Simulation summary

Formula  Symmetry  System  Method  Remark  Result
Q³ α-cristobalite SiO₂(101) surface (4.9 SiOH nm⁻²)  -  band of the O-H stretch of hydrogen-bonded OH bonded to Si (one mode per cell) at the reacting site before the step O-Ru(EtCp)* + N2H4 → O-Ru(NHNH2)* + EtCpH (earlier: Ru(EtCp)(dmpd) binds at O-H and loses dmpd as Hdmpd; dmpd = 2,4-dimethylpentadienyl), lateral cell size 1.6 nm²  GGA-PBEsol  another conformer than in r2SCAN+rVV10  mean bond distance of the stretching bonds 0.997 Å
the reaction Ru(dmbd)(CO)3* → Ru(dmbd)(CO)2* + CO* on Ru(0001) precovered with 3.8 NH per nm²  -  1.59 nm² cell, dmbd: 2,3-dimethylbutadiene  harmonic transition-state theory on optB88-vdW//rev-vdW-DF2  the same calculation in rev-vdW-DF2 missed its lab check on clean surfaces' barriers; a ligand is bound by another atom than usual; may be too fast, as any rise to the separated fragments isn't counted  log₁₀ of the forward rate constant kf (s⁻¹) at 200 °C 10.8; log₁₀ of the forward rate constant kf (s⁻¹) at 300 °C 11.2; log₁₀ of the forward rate constant kf (s⁻¹) at 400 °C 11.5
Co adatom on Fe(100)  -  -  transition-state theory on r²SCAN+rVV10 with RPBE's prefactor  this method missed its lab check on barriers  site-to-site jump frequency per path along the easiest direction at 25 °C 7.7e-07 s⁻¹; site-to-site jump frequency per path along the easiest direction at 100 °C 0.0045 s⁻¹; site-to-site jump frequency per path along the easiest direction at 250 °C 89 s⁻¹; site-to-site jump frequency per path along the easiest direction at 400 °C 21000 s⁻¹
the reaction MoF5* → MoF4* + F* on Si-terminated Mo3Si(110) precovered with 17.7 Mo per nm²  -  1.35 nm² cell  RPBE//rev-vdW-DF2  further bonds break past the saddle  transition-state energy relative to the gas-phase reactant -4.38 eV
rutile TiO2  P42/mnm  Pd on Ti's site, charge -1, spin 1/2, about D2h symmetry, nucleus: O with 3 Ti at 1.94 to 1.96 Å, 4.56 Å from the atom with the most spin, mean of 2 alike  HSE  -  ¹⁷O principal hyperfine coupling constant (smallest in magnitude) -1.25 MHz; intermediate-magnitude principal value of the ¹⁷O hyperfine tensor -1.61 MHz; principal component of A(¹⁷O) with the largest absolute value -4.14 MHz; core-polarization contribution to the ¹⁷O isotropic hyperfine coupling constant 0.08 MHz
surface reaction BH₃* → BH₂* + H* over Rh(111) in the presence of 1.9 adsorbed acac groups per nm²  -  1.57 nm² cell, acac: acetylacetonate  harmonic transition-state theory on RPBE//rev-vdW-DF2  -  log₁₀ of the forward rate constant kf (s⁻¹) at 200 °C 12.2; log₁₀ of the forward rate constant kf (s⁻¹) at 300 °C 12.4; log₁₀ of the forward rate constant kf (s⁻¹) at 400 °C 12.6; lg(k_rev/s⁻¹) at 300 °C, site-normalised, unit coverages 10.8
bare (110)-oriented Mo  -  band of the antisymmetric Mo-N stretch of N bonded to two C and two Mo (mixed with the skeletal bend at N bonded to two C and two Mo; one mode per cell) at the reacting site before the step NMe2* + H* → HNMe2 (earlier: HNMe2 dissociates at a bond to H), lateral cell size 1.1 nm²  r²SCAN+rVV10  not checked against measurements  per-cell infrared absorption intensity for light polarized normal to the surface 0.0 km/mol
monoclinic HfO₂  -  As-on-Hf substitution (As_Hf), in the q = +1 charge state  GGA-PBEsol  -  separation between arsenic and its 4th closest neighboring oxygen atom 1.91 Å; spring constant along the line from arsenic to the 4th closest oxygen atom 3.6 eV/Å²; separation between arsenic and its 5th closest neighboring oxygen atom 1.94 Å; spring constant along the line from arsenic to the 5th closest oxygen atom 2.6 eV/Å²; separation between arsenic and its 6th closest neighboring oxygen atom 2.04 Å; spring constant along the line from arsenic to the 6th closest oxygen atom -2.4 eV/Å²
adsorbate-free Cu (111) facet  -  P atom (bonded to 3 F, and to Cu of the surface) of intact adsorbed PF3, coverage 1.14 × 10¹⁴ cm⁻²  r²SCAN ΔSCF on r²SCAN+rVV10 geometries  not checked against measurements  shift in P 2p3/2 core ionisation energy (binding energy plus adsorbate-free surface work function) relative to phosphorus attached to 3 F in PF₃ gas -2.99 eV; initial-state P 2p3/2 binding energy shift (vs. P bound to 3 F in gaseous PF₃, work function of the adsorbate-free surface added) 1.03 eV; final-state (FS) term of the P 2p3/2 CLS (ref. P bound to 3 F in PF₃ gas, adsorbate-free surface WF added) -4.02 eV
the gas-phase abstraction Mo((CH3)3CN)2Cl2 + CH3 → Mo((CH3)3CN)2Cl + CH3Cl  -  -  PW6B95-D3(BJ)//ωB97X-D3(BJ)  the same calculation in ωB97M-V missed its lab check on activation energies  enthalpy of the doublet transition state relative to the separated reactants at 298 K 72.1 kJ mol⁻¹
pristine (010) facet of Pnma NiSi (smallest lattice constant b)  -  surface Si atom (bonded to 4 Ni, and to N of the adsorbate; level with the adsorbate-free surface's top heavy atom) beside intact adsorbed NMe3, coverage 0.89 × 10¹⁴ cm⁻²  r²SCAN on r²SCAN+rVV10 geometries  the thin slab distorts; the surface is metastable, as it has a lower form  net Bader charge of the silicon atom in the ground state 0.72 e; Bader charge of Si with the core hole (hole charge included) 0.03 e
beta-Si3N4  P63/m  B on Si's site next to O on N's site, on the N site with 3 Si neighbours at a mean 1.74 Å, net spin 1 μB at charge -1 and 0 μB at charge -2, in a metastable form at charge -2  r²SCAN  one charge is never the lowest (negative U); the pair isn't bound at some charges; such values missed their lab check  Franck–Condon shift dFC in charge state -1, from the geometry of charge state -2 1.85 eV; Huang–Rhys factor for lattice relaxation after the charge-state change -2 → -1, evaluated in charge state -1 35; ħω_eff, charge state q = -1, along the -1/-2 configuration coordinate 49 meV; Franck–Condon shift dFC in charge state -2, from the geometry of charge state -1 1.23 eV; Huang–Rhys factor for lattice relaxation after the charge-state change -1 → -2, evaluated in charge state -2 20; ħω_eff, charge state q = -2, along the -1/-2 configuration coordinate 56 meV